First-principles data

compound & space group & functional & harmonic mean of the directional hole effective masses [mₑ] \\
\hline
YAgSe2 & P3m1 & SCAN+rVV10 & 0.502 \\